Calculated properties

compound  space group  system  functional  remark  VBM depth below vacuum [eV]
BaFe₂P₄O₁₄ (001) surface  No. 2  terminated by half a layer of Ba, with O beneath, from the bulk band edges  r2SCAN+U  -  8.0
hexagonal Na3Bi  P63/mmc  (0001) surface, ending in Na over NaBi, from the bulk band edges  HSE06  -  3.0
SrBa₂Sb₂ (100) surface  No. 14  Ba-terminated, with Sb beneath, from the bulk band edges  HSE06  -  3.7
ZnMn3O7  R-3  (0001) surface, ending in Zn over 7 O, from the bulk band edges  r2SCAN+U  -  7.5
chalcopyrite SnCdP₂ (101) surface  No. 122  terminated by half a layer of P, with Cd, P and Sn beneath, from the bulk band edges  r2SCAN+rVV10  -  4.9
glaserite-type V₂HoK₃O₈ (01-12) surface  -  O-terminated, with KO beneath, from the bulk band edges  r2SCAN  4f levels left out  6.8
GaInAg₂Te₂Se₂ (110) surface  No. 5  Ag-terminated, with Te beneath, from the bulk band edges  HSE06  -  5.6
Zn₇MgO₈ (10-10) surface  No. 156  Zn₂O₂-terminated, with Zn₂O₂ and MgZnO₂ beneath, from the bulk band edges  r2SCAN  -  6.2
C₂₂H₁₈CuLu₂N₂O₁₈ (01-1) surface  No. 2  terminated by H (out of CH), with 3 H (out of CH₄), C, CH (out of CH₄), C (out of CH) and H beneath, from the bulk band edges  r2SCAN+rVV10  -  5.2
Gd₂SrO₄ (001) surface  No. 62  O-terminated, with O and Sr beneath, from the bulk band edges  r2SCAN  -  5.5
Ga₂GeTe (101) surface  No. 122  terminated by half a layer of Ga, with Te beneath, from the bulk band edges  r2SCAN+rVV10  -  4.7
MgCaSi (101) surface  No. 62  CaSi-terminated, with Ca beneath, from the bulk band edges  r2SCAN  -  2.9